[phonons alone in r²SCAN, at 300 K] hexagonal NbAlB₄ (space group P6/mmm): mean free path of conduction electrons at room temperature with the r2SCAN meta-GGA = 24.5 nm
[r2SCAN] tetragonal CuW₃O₉ (space group P4/mmm): formation energy per atom = -1.9 eV/atom
[HSE06] Tl2BaSnSe4 (space group I-42m): theoretical band-gap energy = 1.6 eV
[r2SCAN] ThOsI (space group P-3m1): formation energy per atom = -0.8 eV/atom
[a learned potential, on a structure that the potential relaxed and DFT didn't] NaNiGe2 (space group Cmcm): volume of the MLFF-optimized structure without DFT optimization = 17.91 Å³ per atom, MLIP formation energy (MLIP-relaxed structure, no DFT relaxation) = -0.111 eV/atom, ΔE_MLIP vs. competing phases (MLIP-relaxed, not DFT-relaxed) = 132 meV atom⁻¹
[r²SCAN, of the electrons alone, at long wavelengths] NaSmTiO4 (space group P4/nmm): refractive index n = 2.038, refractive index anisotropy (Δn) = 0.092
[r²SCAN+rVV10] β-MgMoO₄ (space group C2/m): formation energy per atom = -2.5 eV/atom [observed: formation enthalpy = -341.2 kcal/mol (298 K, EMF)]
[PBEsol] orthorhombic Li₃Pt₃H₂ (space group Cmmm): volumetric mass density = 12.15 g/cc, total DOS at the Fermi energy = 0.26 per eV per atom
[r²SCAN+rVV10] orthorhombic TiO(C₂O₄) (space group Immm): formation energy per atom = -1.9 eV/atom
[r2SCAN] rhombohedral Hg₃SnF₆ (space group R-3): total magnetic moment per atom = 0.0 μB/atom
[r2SCAN] rhombohedral Nb₄C₃S (space group R-3m): formation energy per atom = -0.7 eV/atom
[r²SCAN+rVV10] tetragonal NaAlTe₂ (space group I4/mcm): wavenumber of the lowest optical phonon at the Γ point = 62 cm-1, ω_max(Γ) with LO–TO splitting = 346 cm-1
[r2SCAN] orthorhombic MgPdAl (space group Pnma): width of the photon-energy interval showing hyperbolic behaviour = 0.00 eV, chroma in the L*a*b* color space = 17, CIELAB lightness = 87, red–green coordinate a* = -5, b* value = 17, minimum plasma frequency over polarization directions = 5.03 eV
[r2SCAN] CaY5Cu2Zn2 (space group P4/mmm): total magnetic moment per atom = 0.1 μB/atom
[isotropic Eliashberg theory in PBEsol] cubic LiTi₂Mo (space group Fm-3m): isotropic Migdal–Eliashberg critical temperature = 0.5 K
[r²SCAN+rVV10] monoclinic SrSb₂ (space group P2₁/m): volumetric mass density = 5.74 g/cc, energy above the convex hull of competing phases = -7 meV atom⁻¹, cohesion energy = 3.31 eV/atom, total DOS at the Fermi energy = 0.03 per eV per atom
[G₀W₀@r²SCAN] triclinic ordered Cs₂TeSe₁.₅S₀.₅ (space group P1): theoretical difference between the direct and fundamental G0W0 band gaps without excitonic effects = 0.00 eV
[r2SCAN] KAsO2 (space group Pbcm): formation energy per atom = -1.7 eV/atom
[r2SCAN] orthorhombic LiCuAl (space group Imma): formation energy per atom = -0.2 eV/atom
[r2SCAN] hexagonal Zr₅RuSb₃ (space group P6₃/mcm): volumetric mass density = 7.98 g/cc, energy above the convex hull of competing phases = 82 meV atom⁻¹, cohesion energy = 5.43 eV/atom, total DOS at the Fermi energy = 0.94 per eV per atom
[r2SCAN] hexagonal ReAl₂ (space group P6₂22), ISPIN = 1: formation energy per atom = -0.3 eV/atom
[vdW-DF-cx] orthorhombic BaHgS₂ (space group Cmc2₁): total magnetic moment per atom = 0.0 μB/atom
[r²SCAN's bands fitted to HSE06's (with spin-orbit coupling)] Al2GeI2 (space group I-4m2), temperature: 300, bands: hse06, carriers: holes, doping: 19: input bandgap (HSE06+SOC) = 2.04 eV
[r²SCAN+rVV10, for the best-conducting or the mean polarisation] cubic PdSe₂ (space group Pa-3): lowest plasmon resonance energy (max-conductivity or avg. polarization) = 20.10 eV
[PBEsol] ZnCrF6 (space group R-3): volumetric mass density = 3.96 g/cc, total DOS at the Fermi energy = 1.25 per eV per atom
[r2SCAN] tetragonal CuZnAl₃Sb₄ (space group P-42m): average volume per atom = 26 Å³ per atom
[r²SCAN+rVV10] Hf2SnGeTe2 (space group P-4m2): average volume per atom = 22 Å³ per atom
[HSE06] KPbSnH (space group P3m1): theoretical min. direct gap = 0.49 eV
[r²SCAN+rVV10, for the best-conducting or the mean polarisation] tetragonal YHCl (space group P4/nmm): lowest plasmon resonance energy (max-conductivity or avg. polarization) = 2.59 eV
[r2SCAN] tetragonal Ti₂NbB₂ (space group P4/mbm): total magnetic moment per atom = 0.0 μB/atom
[r²SCAN+rVV10] Pd2Te4Se3 (space group R3): formation energy per atom = -0.2 eV/atom
[r²SCAN+rVV10] monoclinic BiCr₃Se₆ (space group C2/m): electron DOS mass = 1.13 mₑ, effective electron mass mn* in the direction of lowest mass = 0.07 mₑ, largest principal value of the conduction-band effective mass tensor = 4.70 mₑ, energy separation to the next conduction band at the CBM = 0.40 eV, hole DOS mass = 0.62 mₑ, mh* along the lightest direction = 0.19 mₑ